Relaxed structures from a DFT study of an O vacancy holding one H in amorphous In-Si oxide (In:Si = 5:1)

They can include metastable forms and reference structures, such as a clean host or a free molecule. Learned potentials proposed many of the starting structures, and made any amorphous part.

A periodic cell (HIn50O94Si10, charge +1), relaxed in r2SCAN:
155
Lattice="12.8257 0 0 0 12.8257 0 0 0 12.8257" pbc="T T T"
O 5.149 0.647 0.054
Si 4.236 1.94 0.194
In 9.955 5.596 0.158
O 8.012 6.368 0.204
O 12.435 3.663 0.283
O 4.571 7.758 0.298
In 3.298 9.558 0.36
In 6.529 4.889 0.453
In 12.495 7.967 0.507
In 10.284 12.354 0.471
O 10.796 1.461 0.788
In 6.95 11.083 0.796
O 2.788 1.633 0.859
O 4.955 3.161 1.094
O 2.514 11.369 1.054
O 0.425 6.09 1.209
O 10.479 7.619 1.18
O 2.929 4.919 1.44
In 8.221 8.019 1.602
O 0.557 0.53 1.816
O 10.354 4.558 2.107
O 0.095 9.204 2.113
In 11.681 2.615 2.212
Si 4.082 4.08 2.179
O 7.613 4.353 2.191
In 0.176 11.335 2.153
O 8.309 10.068 2.281
O 5.688 11.255 2.336
O 10.928 11.613 2.309
O 3.341 9.178 2.427
O 6.403 8.134 2.615
O 5.161 5.24 2.667
In 4.532 7.45 2.784
In 1.955 1.635 2.877
O 0.666 3.337 2.908
Si 8.993 4.918 2.907
In 3.704 11.277 2.948
In 1.323 5.296 2.96
O 8.926 6.554 3.035
In 10.881 7.414 3.318
O 3.587 3.111 3.375
O 2.666 6.853 3.507
In 1.535 8.744 3.541
In 9.632 10.931 3.726
O 1.561 10.982 3.749
In 6.6 9.915 3.772
O 10.66 1.966 3.859
O 12.787 6.853 3.856
O 3.44 0.292 3.987
In 6.579 4.657 4.139
O 8.679 4.393 4.413
O 10.324 9.07 4.404
O 4.699 10.291 4.651
O 7.773 11.376 4.69
O 1.116 1.287 4.8
O 4.876 7.326 5.042
In 4.37 1.839 5.072
O 1.607 4.955 5.125
O 7.429 8.37 5.276
Si 10.978 2.328 5.367
O 5.707 3.371 5.438
O 10.521 6.416 5.442
In 1.661 12.245 5.413
O 11.989 3.63 5.506
O 2.005 8.748 5.561
O 10.197 11.768 5.63
In 12.481 5.752 5.685
In 2.803 6.734 5.668
In 1.166 3.038 5.856
O 6.796 5.844 5.942
Si 6.267 7.42 5.887
O 11.672 1.055 6.167
O 9.677 2.805 6.231
In 9.496 8.308 6.153
In 4.763 11.378 6.304
O 5.374 0.549 6.363
In 9.281 4.98 6.383
O 12.794 11.384 6.366
O 3.054 2.539 6.549
Si 11.449 12.307 6.489
In 8.242 11.755 6.626
O 0.885 6.783 7.014
In 0.603 8.99 7.013
O 2.85 11.646 7.037
In 5.827 4.282 7.303
O 3.599 5.929 7.427
O 6.062 7.916 7.445
O 8.789 9.845 7.439
O 11.423 8.716 7.456
O 9.182 6.812 7.716
O 6.315 11.224 7.671
O 7.937 4.162 7.813
O 0.627 3.766 7.906
O 8.155 0.534 7.999
O 10.927 12.196 8.047
O 11.079 4.878 8.149
In 9.125 2.375 8.157
In 6.057 0.687 8.317
In 3.023 1.928 8.475
O 11.215 2.255 8.621
In 1.788 5.527 8.627
O 1.207 0.634 8.678
O 5.293 2.701 8.651
Si 12.03 3.675 8.74
In 6.986 9.54 8.711
In 11.151 6.926 8.812
In 4.543 7.239 8.812
O 1.574 9.537 8.813
In 10.488 10.227 8.758
H 3.957 0.446 9.036
In 2.027 11.56 8.995
O 5.788 5.495 9.104
In 7.802 6.145 9.119
In 12.107 0.465 9.542
O 2.81 3.778 9.521
O 0.226 6.654 9.584
O 5.079 9.032 9.768
O 8.603 10.784 9.909
O 10.433 8.481 9.983
O 2.95 6.799 10.108
O 12.227 11.147 10.064
O 8.559 2.269 10.166
O 7.51 7.989 10.172
O 6.343 12.805 10.226
O 12.399 3.671 10.334
In 5.033 3.894 10.435
O 8.888 5.032 10.407
In 1.321 8.194 10.408
In 8.434 0.005 10.603
O 10.527 0.507 10.985
O 2.704 11.882 10.973
In 1.618 3.092 11.127
Si 8.454 3.621 11.078
In 9.04 9.191 11.274
In 4.724 12.189 11.315
O 0.515 1.363 11.405
O 3.795 2.53 11.55
O 6.918 3.619 11.625
In 5.88 8.468 11.641
O 12.618 9.1 11.596
Si 12.02 10.599 11.585
In 11.288 2.368 11.829
O 1.492 5.032 11.88
O 4.955 5.346 11.949
O 11.747 6.066 12.046
O 10.485 10.502 12.133
O 9.557 3.583 12.284
O 5.147 10.428 12.344
In 3.163 6.274 12.393
O 1.943 8.058 12.467
In 1.562 0.058 12.725
Si 0.095 5.151 12.732
O 7.572 9.185 12.695
O 12.679 11.566 12.707
O 8.277 12.328 12.668

A periodic cell (HIn50O94Si10, charge +1), relaxed in HSE06:
155
Lattice="12.8257 0 0 0 12.8257 0 0 0 12.8257" pbc="T T T"
O 5.174 0.707 0.047
In 9.962 5.575 0.148
Si 4.236 1.975 0.209
O 8.026 6.325 0.224
O 4.593 7.779 0.194
O 12.393 3.701 0.288
In 6.534 4.859 0.422
In 3.352 9.539 0.361
In 12.484 7.973 0.533
In 10.288 12.369 0.499
O 10.85 1.457 0.798
In 6.984 11.049 0.804
O 2.801 1.635 0.872
O 2.635 11.37 1.004
O 4.946 3.195 1.119
O 0.432 6.108 1.186
O 10.485 7.598 1.206
O 2.934 4.955 1.467
In 8.197 7.991 1.594
O 0.626 0.466 1.818
O 10.294 4.551 2.095
O 0.122 9.209 2.123
In 11.633 2.697 2.209
Si 4.067 4.099 2.21
O 7.563 4.349 2.198
In 0.153 11.325 2.164
O 8.314 10.025 2.285
O 5.724 11.259 2.331
O 10.916 11.606 2.325
O 3.383 9.172 2.425
O 6.374 8.141 2.598
O 5.125 5.245 2.756
In 1.938 1.65 2.874
O 0.65 3.347 2.871
Si 8.941 4.919 2.901
In 1.309 5.309 2.948
In 4.529 7.443 2.882
In 3.739 11.303 2.916
O 8.894 6.548 3.033
In 10.844 7.39 3.329
O 3.57 3.106 3.383
O 2.631 6.883 3.53
In 1.578 8.792 3.531
In 9.631 10.892 3.73
O 1.587 10.996 3.719
O 12.729 6.781 3.822
In 6.595 9.906 3.766
O 10.659 2 3.85
O 3.445 0.29 3.981
In 6.555 4.602 4.157
O 8.649 4.398 4.411
O 10.303 9.04 4.418
O 4.709 10.319 4.637
O 7.785 11.336 4.684
O 1.156 1.309 4.815
In 4.343 1.824 5.085
O 1.6 4.96 5.114
O 4.844 7.348 5.084
O 7.412 8.332 5.283
Si 10.989 2.336 5.358
In 1.665 12.245 5.386
O 5.721 3.313 5.457
O 12.008 3.626 5.507
O 10.5 6.404 5.456
O 1.944 8.744 5.561
O 10.192 11.762 5.623
In 12.464 5.744 5.657
In 2.743 6.749 5.681
In 1.18 3.058 5.868
O 6.74 5.81 5.94
Si 6.251 7.395 5.903
O 11.662 1.05 6.139
O 9.703 2.824 6.23
In 9.474 8.296 6.165
In 4.756 11.382 6.298
O 12.793 11.395 6.31
O 5.337 0.543 6.387
In 9.289 4.972 6.383
Si 11.451 12.303 6.465
O 3.052 2.546 6.564
In 8.242 11.744 6.609
O 0.81 6.782 7.004
In 0.585 8.977 7.039
O 2.844 11.64 7.016
In 5.911 4.211 7.314
O 8.784 9.844 7.44
O 3.501 6.019 7.456
O 6.076 7.881 7.461
O 11.409 8.728 7.463
O 6.317 11.21 7.646
O 9.175 6.802 7.72
O 7.976 4.143 7.805
O 8.143 0.551 7.919
O 0.62 3.79 7.911
O 10.958 12.185 8.029
In 9.151 2.351 8.143
O 11.076 4.886 8.194
In 6.072 0.677 8.314
In 3.017 1.927 8.476
O 11.229 2.254 8.623
In 1.761 5.546 8.642
O 1.207 0.617 8.704
O 5.319 2.688 8.667
In 6.979 9.531 8.679
Si 12.033 3.679 8.753
In 11.156 6.94 8.807
In 4.535 7.227 8.817
O 1.547 9.562 8.829
In 10.485 10.236 8.755
H 3.949 0.46 9.024
In 2.075 11.57 8.986
O 5.788 5.477 9.072
In 7.791 6.164 9.119
In 12.11 0.448 9.541
O 2.803 3.766 9.516
O 0.23 6.695 9.582
O 5.087 9.027 9.731
O 8.628 10.814 9.909
O 10.422 8.49 9.972
O 8.55 2.254 10.141
O 2.946 6.808 10.124
O 12.184 11.141 10.088
O 7.518 8.016 10.152
O 6.362 12.799 10.216
O 12.414 3.654 10.342
In 5.031 3.886 10.428
O 8.836 5.026 10.402
In 1.322 8.216 10.426
In 8.44 0.008 10.643
O 2.757 11.915 10.945
O 10.536 0.528 10.981
In 1.634 3.091 11.131
Si 8.45 3.602 11.058
In 9.053 9.225 11.26
In 4.755 12.222 11.349
O 0.547 1.369 11.437
O 3.789 2.564 11.571
O 6.919 3.586 11.619
In 5.901 8.518 11.597
O 12.599 9.089 11.619
Si 12.014 10.594 11.607
In 11.317 2.359 11.834
O 1.497 5.022 11.891
O 4.951 5.315 11.951
O 11.737 6.073 12.042
O 9.571 3.569 12.243
O 10.487 10.515 12.172
O 5.212 10.456 12.329
In 3.176 6.292 12.361
O 1.961 8.079 12.46
In 1.594 0.039 12.736
Si 0.092 5.167 12.719
O 7.603 9.163 12.683
O 12.714 11.543 12.717
O 8.293 12.327 12.695

A periodic cell (In50O95Si10), relaxed in r2SCAN:
155
Lattice="12.8257 0 0 0 12.8257 0 0 0 12.8257" pbc="T T T"
O 5.125 0.642 0.001
Si 4.236 1.944 0.179
In 9.978 5.618 0.175
O 8.035 6.4 0.194
O 12.482 3.664 0.266
O 4.564 7.827 0.273
In 3.272 9.681 0.302
In 6.552 4.919 0.436
In 12.516 7.986 0.509
In 10.31 12.355 0.521
In 6.917 11.144 0.744
O 10.78 1.485 0.766
O 2.789 1.637 0.852
O 4.963 3.163 1.077
O 0.445 6.107 1.211
O 10.496 7.638 1.182
O 2.414 11.407 1.155
O 2.95 4.943 1.432
In 8.23 8.05 1.588
O 0.52 0.613 1.839
O 10.377 4.588 2.099
O 0.092 9.229 2.117
In 11.795 2.52 2.19
Si 4.106 4.099 2.16
O 7.632 4.363 2.173
In 0.218 11.369 2.161
O 8.318 10.091 2.261
O 5.677 11.254 2.308
O 3.331 9.208 2.381
O 10.969 11.65 2.359
O 5.189 5.264 2.632
O 6.415 8.137 2.61
In 4.53 7.49 2.735
In 2.009 1.653 2.878
O 0.722 3.356 2.903
Si 9.012 4.929 2.892
In 1.349 5.317 2.961
O 8.925 6.569 3.026
In 3.705 11.281 2.971
In 10.889 7.408 3.316
O 3.629 3.14 3.373
O 2.686 6.883 3.496
In 1.541 8.764 3.528
In 6.61 9.93 3.746
In 9.639 10.928 3.721
O 10.708 2.003 3.842
O 12.802 6.859 3.849
O 1.563 11.001 3.775
O 3.47 0.325 3.958
In 6.589 4.692 4.125
O 8.689 4.404 4.399
O 10.34 9.074 4.398
O 4.721 10.3 4.643
O 7.777 11.388 4.663
O 1.153 1.329 4.802
O 4.899 7.332 5.035
In 4.405 1.839 5.084
O 1.642 4.988 5.134
O 7.449 8.379 5.266
Si 11.026 2.352 5.353
O 5.73 3.39 5.423
O 10.54 6.425 5.43
In 1.638 12.278 5.42
O 12.042 3.646 5.511
O 2.004 8.758 5.547
O 10.184 11.802 5.613
In 12.508 5.779 5.692
In 2.821 6.774 5.666
In 1.222 3.071 5.88
O 6.823 5.849 5.936
Si 6.292 7.426 5.879
O 11.701 1.061 6.141
O 9.724 2.829 6.217
In 9.516 8.326 6.152
In 4.759 11.4 6.299
O 12.769 11.376 6.322
O 5.417 0.551 6.355
In 9.299 4.992 6.37
Si 11.443 12.318 6.471
O 3.093 2.523 6.575
In 8.232 11.779 6.601
O 2.815 11.544 6.947
O 0.873 6.829 7.029
In 0.639 9.08 7.028
In 5.883 4.234 7.31
O 3.579 5.989 7.44
O 6.102 7.911 7.444
O 8.81 9.868 7.424
O 11.451 8.747 7.462
O 6.334 11.21 7.64
O 9.203 6.824 7.7
O 7.972 4.159 7.804
O 0.656 3.806 7.91
O 8.149 0.554 7.952
O 10.942 12.219 8.03
In 9.154 2.356 8.135
O 11.108 4.902 8.142
In 6.036 0.608 8.38
In 3.066 1.931 8.521
O 11.258 2.265 8.599
In 1.796 5.58 8.644
O 1.259 0.635 8.683
O 5.291 2.684 8.671
Si 12.053 3.692 8.729
In 7.017 9.56 8.7
In 11.189 6.949 8.803
In 4.566 7.261 8.805
O 1.613 9.624 8.825
In 10.499 10.243 8.766
In 2.279 11.633 9.027
O 5.802 5.495 9.078
In 7.81 6.179 9.098
O 4.025 0.152 9.159
In 12.162 0.45 9.521
O 2.826 3.819 9.529
O 0.256 6.713 9.612
O 5.084 9.077 9.727
O 8.647 10.78 9.912
O 10.429 8.468 9.983
O 2.976 6.856 10.123
O 12.131 11.145 10.082
O 8.62 2.314 10.151
O 7.498 8.009 10.164
O 12.41 3.698 10.326
O 6.495 12.79 10.293
In 5.036 3.917 10.434
O 8.904 5.082 10.389
In 1.346 8.283 10.404
In 8.514 0.012 10.637
O 10.571 0.533 10.959
In 1.622 3.127 11.127
Si 8.483 3.664 11.051
O 2.617 11.677 11.168
In 4.684 12.271 11.17
In 9.04 9.181 11.276
O 0.533 1.384 11.393
O 3.787 2.554 11.546
O 6.944 3.657 11.6
In 5.856 8.55 11.618
O 12.615 9.133 11.612
Si 11.98 10.615 11.608
In 11.293 2.389 11.808
O 1.513 5.07 11.877
O 4.964 5.369 11.952
O 11.766 6.077 12.053
O 10.459 10.483 12.189
O 9.581 3.626 12.263
O 5.132 10.512 12.29
In 3.176 6.332 12.373
O 1.947 8.115 12.465
In 1.552 0.062 12.714
Si 0.118 5.167 12.735
O 7.554 9.223 12.683
O 12.619 11.617 12.721
O 8.32 12.368 12.713

A periodic cell (HIn50O94Si10, net moment 1 μB), relaxed in r2SCAN:
155
Lattice="12.8257 0 0 0 12.8257 0 0 0 12.8257" pbc="T T T"
In 1.456 0.224 0.138
O 5.23 0.694 0.13
In 9.914 5.573 0.129
Si 4.283 1.934 0.229
O 7.975 6.367 0.186
In 3.159 9.687 0.158
O 12.495 3.573 0.284
O 4.529 7.806 0.263
In 12.537 7.929 0.447
In 6.387 11.832 0.423
In 6.514 4.879 0.473
In 10.139 12.331 0.566
O 10.864 1.389 0.788
O 2.837 1.679 0.953
O 2.515 11.503 1.019
O 4.975 3.195 1.118
O 10.505 7.608 1.083
O 0.365 6.032 1.18
O 2.932 4.923 1.429
In 8.226 8.049 1.556
O 0.525 0.608 2.02
O 10.357 4.522 2.079
O 0.007 9.21 2.104
In 11.726 2.598 2.204
Si 4.098 4.12 2.183
O 7.628 4.372 2.204
O 5.706 11.323 2.237
In 0.094 11.351 2.206
O 3.292 9.267 2.271
O 10.884 11.688 2.39
In 4.513 7.535 2.544
O 8.469 9.903 2.458
O 5.178 5.29 2.634
O 6.407 8.111 2.589
Si 9.025 4.928 2.904
In 1.339 5.339 2.916
In 3.718 11.315 2.878
In 2.006 1.732 2.975
O 0.68 3.389 2.961
O 8.978 6.567 2.979
In 10.89 7.523 3.229
O 3.626 3.191 3.426
O 2.714 6.903 3.392
In 1.541 8.76 3.428
In 6.653 9.967 3.606
O 1.567 11 3.711
O 12.781 6.857 3.76
In 9.654 10.891 3.818
O 10.717 2.023 3.876
O 3.492 0.322 3.985
In 6.587 4.731 4.127
O 8.691 4.42 4.415
O 10.537 9.105 4.5
O 4.743 10.304 4.543
O 7.733 11.411 4.696
O 1.285 1.407 4.941
O 4.94 7.313 5.004
In 4.389 1.866 5.124
O 1.644 5.09 5.155
O 7.484 8.352 5.269
Si 11.048 2.358 5.384
O 5.792 3.363 5.415
O 10.489 6.422 5.373
In 1.686 12.275 5.367
In 2.948 6.778 5.543
O 1.884 8.604 5.464
O 12.054 3.66 5.563
In 12.456 5.8 5.574
O 10.168 11.857 5.645
Si 6.31 7.428 5.879
In 1.253 3.179 5.962
O 6.817 5.841 5.977
O 11.744 1.068 6.147
In 9.52 8.296 6.146
O 9.737 2.813 6.248
In 4.84 11.388 6.208
O 12.788 11.389 6.247
O 5.385 0.575 6.431
In 9.323 4.993 6.381
Si 11.47 12.328 6.468
O 3.174 2.72 6.621
In 8.22 11.778 6.624
In 0.439 8.984 6.823
O 2.906 11.63 6.912
O 0.331 6.791 7.216
In 5.989 4.173 7.312
O 6.056 7.959 7.427
O 11.317 8.825 7.413
O 8.807 9.88 7.404
O 3.358 6.233 7.484
O 9.227 6.795 7.703
O 6.308 11.192 7.671
O 8.036 4.141 7.842
O 0.673 3.822 7.993
O 11.005 12.198 8.034
O 8.176 0.518 8.062
In 9.2 2.352 8.182
O 11.067 4.867 8.307
In 6.057 0.637 8.411
In 3.079 1.969 8.506
O 11.288 2.238 8.604
O 1.401 9.492 8.56
O 1.281 0.53 8.715
O 5.391 2.676 8.706
In 1.731 5.681 8.73
In 11.379 6.974 8.728
In 7.127 9.501 8.671
Si 12.06 3.675 8.795
In 4.597 7.278 8.823
In 10.517 10.247 8.785
In 2.043 11.413 8.856
O 5.808 5.489 9.025
H 3.907 0.5 9.137
In 7.882 6.122 9.128
In 12.171 0.447 9.543
O 2.874 3.851 9.544
O 0.346 6.807 9.817
O 5.23 9.141 9.787
O 8.667 10.748 9.909
O 10.463 8.453 9.95
O 12.216 11.182 10.122
O 8.502 2.245 10.157
O 3.061 6.97 10.188
O 7.526 7.945 10.168
O 6.289 12.545 10.251
O 12.443 3.586 10.384
In 5.034 3.915 10.447
In 1.461 8.496 10.428
In 4.627 11.152 10.351
O 8.824 4.993 10.5
In 8.447 12.801 10.529
O 10.542 0.549 10.908
O 2.576 10.465 10.873
In 1.692 3.086 11.141
Si 8.409 3.56 11.122
In 9.117 9.148 11.303
O 0.643 1.318 11.412
O 3.812 2.536 11.599
O 12.608 9.174 11.631
O 6.877 3.555 11.677
Si 12.021 10.67 11.656
In 11.273 2.336 11.832
In 6 8.445 11.752
O 1.497 5.01 11.877
O 4.967 5.382 11.941
O 11.701 5.928 11.999
O 5.112 10.442 12.248
O 10.472 10.577 12.174
O 9.526 3.503 12.315
In 3.144 6.31 12.339
O 1.862 8.01 12.561
O 8.22 12.483 12.612
Si 0.077 5.087 12.704
O 7.653 9.244 12.695
O 12.672 11.63 12.795

A periodic cell (HIn50O94Si10, net moment 1 μB), relaxed in HSE06:
155
Lattice="12.8257 0 0 0 12.8257 0 0 0 12.8257" pbc="T T T"
O 5.269 0.787 0.121
In 9.931 5.548 0.149
In 3.192 9.693 0.141
In 1.482 0.22 0.16
Si 4.278 1.984 0.248
O 8.001 6.31 0.222
O 4.542 7.827 0.227
O 12.455 3.602 0.287
In 6.524 4.846 0.449
In 6.355 11.912 0.405
In 12.545 7.95 0.494
In 10.112 12.337 0.606
O 10.887 1.376 0.792
O 2.853 1.688 0.978
O 2.64 11.54 0.957
O 4.965 3.242 1.141
O 10.531 7.575 1.139
O 0.366 6.047 1.16
O 2.935 4.964 1.452
In 8.218 8.021 1.568
O 0.562 0.579 2.032
O 10.298 4.494 2.078
O 0.058 9.238 2.117
In 11.703 2.634 2.196
Si 4.085 4.152 2.214
O 7.574 4.337 2.214
In 0.062 11.364 2.226
O 5.729 11.385 2.223
O 3.331 9.297 2.257
O 10.862 11.684 2.412
O 8.472 9.873 2.46
In 4.507 7.546 2.55
O 6.385 8.15 2.568
O 5.15 5.311 2.705
In 3.741 11.362 2.849
O 0.671 3.402 2.925
Si 8.966 4.901 2.9
In 1.325 5.359 2.908
In 1.996 1.757 2.982
O 8.934 6.534 2.982
In 10.849 7.451 3.269
O 3.615 3.204 3.438
O 2.693 6.945 3.385
In 1.596 8.825 3.421
In 6.645 10.001 3.566
O 1.591 11.037 3.679
O 12.734 6.786 3.751
In 9.652 10.84 3.827
O 10.729 2.049 3.873
O 3.49 0.346 3.975
In 6.551 4.68 4.145
O 8.645 4.407 4.418
O 10.503 9.053 4.505
O 4.761 10.366 4.519
O 7.751 11.381 4.692
O 1.31 1.426 4.954
O 4.905 7.367 5.021
In 4.374 1.851 5.14
O 1.653 5.097 5.149
O 7.482 8.308 5.289
In 1.689 12.286 5.349
Si 11.067 2.363 5.381
O 5.794 3.312 5.438
O 10.479 6.39 5.383
In 2.929 6.795 5.534
O 1.837 8.597 5.454
O 12.086 3.65 5.566
In 12.453 5.784 5.574
O 10.169 11.83 5.643
Si 6.283 7.418 5.884
In 1.276 3.196 5.973
O 6.731 5.816 5.97
O 11.731 1.055 6.129
O 9.768 2.834 6.248
In 9.501 8.273 6.161
In 4.831 11.378 6.22
O 12.792 11.394 6.191
In 9.308 4.981 6.371
Si 11.474 12.314 6.445
O 5.344 0.559 6.461
O 3.172 2.707 6.64
In 8.224 11.755 6.613
In 0.434 8.957 6.845
O 2.893 11.614 6.891
O 0.308 6.782 7.208
In 6.005 4.146 7.319
O 6.045 7.942 7.435
O 11.311 8.812 7.414
O 8.811 9.87 7.41
O 3.314 6.285 7.485
O 6.32 11.166 7.649
O 9.207 6.771 7.694
O 8.039 4.122 7.818
O 8.179 0.526 7.999
O 0.674 3.843 7.997
O 11.043 12.171 8.018
In 9.214 2.343 8.166
O 11.079 4.878 8.345
In 6.084 0.647 8.401
In 3.089 1.965 8.518
O 11.297 2.243 8.594
O 1.359 9.512 8.576
O 5.402 2.673 8.716
In 1.723 5.69 8.73
In 11.382 6.972 8.737
In 7.128 9.481 8.65
O 1.285 0.501 8.756
Si 12.066 3.677 8.803
In 4.59 7.265 8.823
In 10.528 10.241 8.779
In 2.072 11.404 8.848
O 5.802 5.48 9.014
In 7.867 6.127 9.123
H 3.892 0.513 9.171
In 12.171 0.43 9.534
O 2.87 3.837 9.544
O 0.356 6.828 9.801
O 5.243 9.127 9.783
O 10.465 8.458 9.941
O 8.695 10.763 9.906
O 8.489 2.228 10.13
O 7.536 7.954 10.143
O 3.061 6.971 10.185
O 12.184 11.181 10.155
O 6.312 12.543 10.22
In 4.649 11.137 10.322
O 12.457 3.562 10.386
In 5.03 3.913 10.447
In 1.454 8.505 10.443
O 8.787 4.973 10.467
In 8.461 12.8 10.539
O 10.55 0.577 10.88
O 2.608 10.431 10.853
In 1.695 3.092 11.145
Si 8.406 3.543 11.097
In 9.137 9.172 11.287
O 0.67 1.33 11.457
O 3.8 2.581 11.626
O 6.878 3.535 11.662
In 6.016 8.476 11.739
O 12.591 9.167 11.662
Si 12.02 10.67 11.687
In 11.289 2.325 11.835
O 1.498 5.007 11.887
O 4.966 5.369 11.947
O 11.685 5.927 11.993
O 5.162 10.472 12.222
O 10.474 10.596 12.215
O 9.536 3.492 12.272
In 3.152 6.326 12.323
O 1.878 8.027 12.558
O 8.22 12.482 12.614
Si 0.069 5.101 12.691
O 7.698 9.163 12.681
O 12.713 11.606 12.82

A periodic cell (HIn50O94Si10, charge -1), relaxed in r2SCAN:
155
Lattice="12.8257 0 0 0 12.8257 0 0 0 12.8257" pbc="T T T"
Si 4.183 1.978 0.131
In 10.017 5.55 0.205
O 8.099 6.372 0.201
O 12.445 3.636 0.303
O 4.495 7.841 0.365
In 3.224 9.71 0.412
In 6.593 4.915 0.453
In 12.561 7.978 0.637
In 10.279 12.352 0.559
O 10.8 1.473 0.755
O 2.704 1.727 0.763
In 6.925 11.061 0.756
O 4.932 3.156 1.082
O 0.48 6.06 1.195
O 10.529 7.624 1.24
O 2.312 11.452 1.204
O 3.011 5.047 1.391
In 8.256 8.023 1.594
O 0.523 0.703 1.941
Si 4.138 4.174 2.129
O 10.403 4.558 2.129
In 11.864 2.527 2.155
O 7.686 4.261 2.158
O 0.125 9.319 2.205
O 8.327 10.07 2.225
O 5.645 11.172 2.276
In 0.239 11.461 2.28
O 10.972 11.679 2.402
O 3.357 9.329 2.485
O 5.292 5.292 2.556
In 4.529 7.516 2.612
O 6.426 8.144 2.589
In 2.109 1.724 2.876
Si 9.025 4.88 2.908
O 0.784 3.362 2.973
In 1.39 5.337 2.956
O 8.892 6.513 3.017
In 3.704 11.439 3.029
O 3.601 3.384 3.417
O 2.692 6.953 3.419
In 10.85 7.355 3.357
O 3.821 0.633 3.484
In 1.584 8.903 3.584
In 9.617 10.884 3.699
O 12.777 6.796 3.793
In 6.545 9.898 3.754
O 10.884 2.014 3.864
O 1.609 11.255 3.957
In 6.599 4.5 4.08
O 8.709 4.357 4.416
O 10.295 9.043 4.409
O 7.744 11.32 4.638
O 4.713 10.441 4.674
O 4.875 7.497 4.987
In 4.286 1.878 5.097
O 1.938 1.454 5.182
O 1.681 5.155 5.196
O 7.451 8.27 5.245
O 6.019 3.023 5.328
Si 11.227 2.304 5.378
O 10.522 6.372 5.381
O 10.101 11.906 5.526
O 12.273 3.562 5.593
In 12.503 5.781 5.646
In 2.936 6.851 5.561
O 1.804 8.62 5.584
In 1.437 12.368 5.847
O 6.558 5.746 5.859
Si 6.248 7.38 5.86
O 11.918 0.92 6.046
In 1.504 3.277 6.077
O 9.914 2.762 6.23
In 9.468 8.292 6.163
O 12.587 11.175 6.237
In 9.376 4.909 6.373
Si 11.37 12.242 6.445
In 4.628 11.299 6.455
O 3.589 3.281 6.637
In 8.217 11.738 6.565
O 4.815 0.554 6.669
O 2.681 11.191 7.008
In 0.522 9.101 7.088
In 5.816 4.053 7.188
O 0.311 6.842 7.28
O 6.089 7.886 7.425
O 11.306 8.829 7.437
O 8.725 9.849 7.425
O 3.259 6.442 7.516
O 9.191 6.758 7.639
O 6.328 11.241 7.622
O 7.951 4.083 7.683
O 8.082 0.6 7.787
O 0.704 3.85 8.031
O 10.789 12.186 7.972
In 9.16 2.339 8.116
O 11.062 4.838 8.153
O 0.921 0.103 8.284
In 6.068 0.617 8.353
In 3.229 2.167 8.459
O 11.283 2.22 8.588
Si 12.042 3.669 8.748
In 11.306 6.946 8.69
In 6.986 9.56 8.726
O 5.431 2.64 8.766
In 1.716 5.737 8.762
In 10.405 10.212 8.799
O 5.743 5.475 8.921
In 4.553 7.297 8.85
O 1.452 9.576 8.919
In 7.761 6.137 8.998
In 2.223 11.546 9.081
H 4.161 11.874 9.257
In 12.089 0.346 9.483
O 2.984 4.179 9.549
O 0.227 6.721 9.846
O 5.11 9.104 9.754
O 10.4 8.39 9.952
O 8.56 10.741 9.957
O 8.542 2.251 10.12
O 7.457 7.933 10.148
O 11.957 11.073 10.129
O 12.376 3.701 10.345
O 8.794 5 10.299
O 3.012 7.028 10.285
O 6.41 12.78 10.262
In 5.069 4.036 10.431
In 1.292 8.33 10.554
In 8.449 12.819 10.698
O 10.51 0.515 10.936
In 1.704 3.094 10.882
Si 8.44 3.612 11.026
O 2.531 11.806 11.202
In 4.641 12.144 11.186
O 0.512 1.372 11.267
In 9.015 9.062 11.265
O 3.829 2.679 11.523
O 6.924 3.609 11.644
In 5.802 8.453 11.647
Si 11.866 10.608 11.681
In 11.317 2.357 11.779
O 12.556 9.156 11.752
O 1.524 4.97 11.878
O 5.085 5.546 11.931
O 11.764 6.03 12.087
O 9.582 3.595 12.199
O 5.072 10.44 12.325
O 10.347 10.444 12.253
In 3.155 6.314 12.372
O 1.898 8.13 12.616
In 1.468 0.121 12.723
Si 0.132 5.113 12.722
O 7.515 9.153 12.669
O 12.5 11.683 12.74
O 5.006 0.63 12.768
O 8.267 12.383 12.758
